gaseous HfCl4(OH2), name: aquatetrachlorohafnium
functional: ωB97M-V without VV10//ωB97X-D3(BJ)
dipole moment μ: 4.71 D

low-density non-crystalline InGaZnO4 (mass density 4.75 g/cm³), In atom (neighbours O at 2.09, 2.16, 2.18, 2.35 and 2.39 Å; nearest metal In at 3.15 Å; 2.32 Å from the defect) at an O vacancy (charge +1; the missing O was bonded to 3 In and 1 Ga; nearest metals In at 2.3 Å, Ga at 2.3 Å, In at 2.4 Å, In at 2.5 Å and In at 3.6 Å)
functional: HSE06 on r2SCAN geometries
remark: not checked against measurements; a learned potential made the glass; this method's Ga and In couplings were 30 to 70% too small in two measured radicals; the isotropic part lacks core polarization; this form is never the stable one in HSE06
isotropic hyperfine constant A_iso of ¹¹⁵In: 1069 MHz
principal value of A(¹¹⁵In) with the smallest magnitude: 1018 MHz
intermediate-magnitude principal value of the ¹¹⁵In hyperfine tensor: 1021 MHz
A_max(¹¹⁵In) (hyperfine principal value of largest magnitude): 1169 MHz

gas-phase dissociation tBuNH2 → CH3C(CH2)(CH3)NH2 + H, parent molecule: tert-butylamine
functional: B2GP-PLYP-D3(BJ)//ωB97X-D3(BJ)
remark: not checked against measurements
bond dissociation energy (BDE) at 0 K: 4.23 eV

reactant complex of the gas-phase oxidative addition Pt(CH3)2(cod) + HCl → PtH(CH3)2(cod)Cl, singlet; cod: 1,5-cyclooctadiene
functional: ωB97M-V//ωB97X-D3(BJ)
remark: not checked against measurements
298 K enthalpy referenced to the isolated reactants: -27.2 kJ/mol

layer of H adatoms on NiSi(010) with Ni/Si termination (lattice constants b < a < c), 1.16 nm² cell
functional: rev-vdW-DF2
electron work function at a surface coverage of 0.9 nm⁻²: 5.01 eV
mean Bader partial charge summed over each adsorbate, at 0.9 adsorbates per square nanometer: -0.63 e
electron work function at a surface coverage of 3.5 nm⁻²: 4.99 eV
mean Bader partial charge summed over each adsorbate, at 3.5 adsorbates per square nanometer: -0.63 e
electron work function at a surface coverage of 6.9 nm⁻²: 5.05 eV
mean Bader partial charge summed over each adsorbate, at 6.9 adsorbates per square nanometer: -0.62 e

3C-silicon carbide, point defect Fe_{Si}, neutral
functional: HSE06
remark: from a small supercell, whose images affect the defect strongly
distance between Fe and its 4 nearest C neighbours: 1.89 Å
harmonic iron–carbon stretch constant for the 4 closest carbon atoms: 10.3 eV/Å²

Hf0.5Zr0.5O2:Bi (Pca2₁, 12.5% cation-site substitution, 3.12% of O sites vacant for charge balance), stress-free, one quasi-random Hf14Zr14Bi4O62 cell
functional: r2SCAN+rVV10
effective coordination number of bismuth: 5.6
mean Bi bond length: 2.288 Å
effective coordination number of hafnium: 6.5
mean Hf bond length: 2.126 Å
effective coordination number of zirconium: 6.3
mean Zr bond length: 2.133 Å

SnO2 (P42/mnm) with a substitutional molybdenum concentration of 1.1×10²¹ cm⁻³ (4.17% of the tin positions), periodic array of neutral dopants, at the undoped r2SCAN lattice, no spin-orbit coupling
functional: TASK on r2SCAN geometries
remark: not checked against measurements
conduction-band velocity normalised to the undoped value, after correction for supercell folding, at the energy to which one electron per dopant would fill the band: 0.94
spectral weight retained by the unfolded CB at the energy that one electron per dopant would fill it to: 95 %
Mo character of the conduction band at the Fermi level corresponding to one electron per dopant: 0.7 %
contribution of the replaced host atom to the conduction band before doping, at the Fermi level for one electron per dopant: 2.3 %

HCl adsorbed on the (110) facet of tetragonal-phase MoSi2 terminated by molybdenum and silicon
functional: r2SCAN+rVV10//rev-vdW-DF2
remark: the same calculation in rev-vdW-DF2 missed its lab check; some starts fell apart, so it may be short-lived
energy of adsorption (negative = exothermic): -0.55 eV

Cu2O(100) with 5.6 bridging OH per nm² (a model of copper's native oxide), reaction HfCp2Cl2 → Hf(C5H5)2Cl* + Cl* (HfCp2Cl2 = dichlorobis(cyclopentadienyl)hafnium), 1.43 nm² cell
functional: HSE06-D3(BJ)//r2SCAN+rVV10
remark: not checked against measurements
reaction energy from the separated reactants to the adsorbed products, with the surface annealed: -1.42 eV

gaseous YBr2, name: yttrium dibromide
functional: binary-encounter-Bethe (BEB) theory on Hartree-Fock orbitals with an ωB97M-V threshold
remark: not checked against measurements; Hartree-Fock's electronic state may differ from DFT's
maximum of the total ionization cross section σ_ion(E) for electron collisions: 12.9 Å²
E(σ_max) for electron-impact ionization: 57 eV

reaction Al(C2H5)2(Cp)* → Al(C2H5)(Cp)* + C2H5* on Al/Rh-terminated RhAl(110)
functional: rev-vdW-DF2
remark: this method puts whole depositions too far uphill
reaction energy at infinite separation of the adsorbed species: -0.14 eV

MoS2 in the monolayer limit, one impact of a neutral 25 eV Ar atom, incident along the normal, on a line that passes 1.44 Å from S at the top and 1.89 Å from S at the top, slab at 0 K, depths below the host's highest atom, negative above it
functional: r2SCAN molecular dynamics
remark: one trajectory, not a mean
E_k(projectile) at t = 77.1 fs: 0.07 eV
E_k(projectile) at t = 155 fs: 1.43 eV
E_k(projectile) at t = 187.5 fs: 5.93 eV
E_k(projectile) at t = 199.2 fs: 6.85 eV
E_k(projectile) at t = 221.5 fs: 7.12 eV

the aqueous reaction H3PO4 + GeH2(SiH3)2 → P(O)(OH)2(OGeH2SiH3) + SiH4, undissociated molecules at 1 mol/L in pure water, no explicit solvent
functional: ωB97M-V/SMD//B3LYP-D4
remark: checked against only a few measurements
reaction Gibbs energy Δ_rG at 25 °C: -17.7 kJ/mol
electronic reaction energy: -19.0 kJ/mol

clean molybdenum (110) surface, reaction Mo(NtBu)2(NMe2)2 → Mo(NtBu)2(NMe2)* + NMe2* (Mo(NtBu)2(NMe2)2 = bis(tert-butylimido)bis(dimethylamido)molybdenum) at a full inhibitor layer of trimethoxy(propyl)silane (bound by Si(nPr)(OMe)3 → SiC5H13O2* + CH2O* + ½ H2; 2.0 per nm²), 1.54 nm² cell
functional: rev-vdW-DF2//r2SCAN+rVV10
remark: not checked against measurements; a product has no bond to the surface, and might desorb; the inhibitors move aside, over an unknown barrier
ΔE, separated reactants → adsorbed products: 0.91 eV

ion-pair production in the gas phase (e + SF2Br → SF2⁺ + Br⁻ + e)
functional: r2SCAN-D4//ωB97X-D3(BJ)
remark: not checked against measurements
minimum energy thermochemically required for the reaction at 0 K: 7.51 eV

O-deficient monoclinic Hf0.5Zr0.5O2 (P21/c) with 1.56% of O sites vacant and uncompensated, clamped to the polar phase's (111) plane at -2% biaxial strain, in its own lowest orientation, one quasi-random Hf16Zr16O63 cell
functional: LDA
remark: not checked against measurements; the monoclinic phase is strongly distorted
min(a_pc, b_pc, c_pc): 4.995 Å
intermediate pseudocubic lattice parameter: 5.114 Å
max(a_pc, b_pc, c_pc): 5.285 Å

elementary step RhH(CO)2* + * → Rh(CO)2* + H* on Rh(111)
functional: rev-vdW-DF2
Rh-H bond length in the transition state (breaking bond): 2.43 Å
transition-state imaginary-mode wavenumber with immobile slab atoms, sign dropped: 508 cm-1
net Bader charge of the adsorbate at the transition state: -0.46 e
ZPE difference between transition state and initial state: -0.05 eV

amorphous In-Ga-Zn-O (In:Ga:Zn = 1:1:4), In atom (bonded to 6 O at 2.08 to 2.36 Å), defect-free, quenched sample 4
functional: HSE06 on r2SCAN geometries
remark: such values missed their lab check, which had only other elements; a learned potential made the glass; the sign means little, as η is near 1
¹¹⁵In quadrupolar coupling constant C_Q: -255 MHz

nickel monoaluminide (Pm-3m, cubic), point defect Sn_{Ni}
functional: RPBE
remark: not checked against measurements; may not be converged with the cell's size
formation energy relative to the most stable Sn site in the extreme Ni-rich limit, where a native defect has zero formation energy: 2.80 eV
formation energy relative to the most stable Sn site in the extreme Al-rich limit, where a native defect has zero formation energy: 0.99 eV
ΔE_f relative to the most stable Sn site (midpoint chemical potentials): 1.89 eV

dried a-SiO2 with strained, exposed Si atoms and 1.4 free OH groups per nm², Cl atom (in C3H7Cl2Si; bonded to Si; accepting an H bond from O; one of 2 alike) of reacted Si(nPr)Cl3 (split into C3H7Cl2Si (on O) and Cl (on Si)), coverage 0.69 per nm²
functional: HSE06 ΔSCF on r2SCAN+rVV10 geometries
remark: its lab check passed, but had no case like this; one small patch, and a learned potential made the glass; the surface is metastable, as it has a lower form; other products may be lower
Cl 2p3/2 BE (vs. E_vac of the adsorbate-free surface, one-point calibration to experiment): 205.73 eV

interstitial hydrogen in amorphous indium gallium zinc oxide (In:Ga:Zn = 1:1:2), 162-atom sample no. 3
functional: HSE06 (relaxed in HSE06)
remark: a learned potential made the glass; the activation energy is too high, to judge by measurements
migration energy for long-range transport measured from the global-minimum site, charge state +1: 1.05 eV

single adatom of Co on the Cu(111) substrate capped with one pseudomorphic Zn layer
functional: RPBE
remark: the same calculation in r2SCAN+rVV10 missed its lab check on metal adatoms; the added element's arrangement is assumed
adatom binding energy relative to the free atom (negative = bound): -2.268 eV

AgMo6S8 (silver molybdenum sulfide) (R-3, rhombohedral), r2SCAN structure
functional: HSE06
ρ₀λ product along a (constant mean free path approximation): 37.3 ×10⁻¹⁶ Ω m²
ρλ along the c axis at constant λ: 35.4 ×10⁻¹⁶ Ω m²
ratio λ/⟨σ⟩ of mean free path to direction-averaged conductivity (constant λ): 36.7 ×10⁻¹⁶ Ω m²

gaseous BHMeCl, name: chloro(methyl)borane
functional: binary-encounter-Bethe (BEB) theory on Hartree-Fock orbitals with an ωB97M-V threshold
remark: not checked against measurements
Maxwellian-averaged ionization rate coefficient at an electron temperature of 2 eV: 1.1e-16 m³/s
Maxwellian-averaged ionization rate coefficient at an electron temperature of 3 eV: 1.2e-15 m³/s
Maxwellian-averaged ionization rate coefficient at an electron temperature of 5 eV: 9.1e-15 m³/s
Maxwellian-averaged ionization rate coefficient at an electron temperature of 10 eV: 5.3e-14 m³/s

gas-phase ion-pair formation e⁻ + SiMe2(OH)2 → SiMe(OH)2⁺ + CH3⁻ + e⁻
functional: ωB97M-V//ωB97X-D3(BJ)
remark: not checked against measurements
minimum energy thermochemically required for the reaction at 0 K: 10.26 eV

the reaction CH2OH* → CH2* + OH* on Si-terminated IrSi(011) (axes b < a < c)
functional: rev-vdW-DF2
remark: not checked against measurements
reaction energy at infinite separation of the adsorbed species: -1.34 eV

Ru(C2H5)Cl3* → RuCl3* + C2H5* on Al-terminated RuAl(100)
functional: RPBE//rev-vdW-DF2
E_TS − E_IS, with the adsorbed reactant as initial state: 1.27 eV

elementary step Co(CH2CCH2)(CO)3* + * → Co(CO)3* + CH2CCH2* on Co(0001)
functional: rev-vdW-DF2
remark: this method puts whole depositions too far uphill; a ligand is bound by another atom than usual; the program warned about an electronic state
reaction energy at infinite separation of the adsorbed species: 0.22 eV

O vacancy with extra SH, near the a-Al2O3/a-InGaZnO4 interface, 0.6 Å into the amorphous Al2O3 from interface 1
functional: HSE06
remark: one site in one model; the passivant doesn't stay bonded at the defect; this method missed its lab check
isotropic S-33 hyperfine coupling constant of the atom with the largest spin density, charge state +4: 47.7 MHz

gas-phase reaction TaH2F2⁻ → TaH2F + F⁻
functional: ωB97M-V//ωB97X-D3(BJ)
remark: not checked against measurements; a ground state's spin is unsure
0 K dissociation energy: 4.03 eV

substitutional Sn on the Se site in freestanding 1T-PtSe2 monolayer
functional: rev-vdW-DF2
remark: a lower bound, as the guest's own compounds aren't counted; not checked against measurements
zero-charge defect formation energy, platinum-rich growth conditions, α phase of tin as reference: 0.81 eV
zero-charge defect formation energy, selenium-rich growth conditions, α phase of tin as reference: 1.25 eV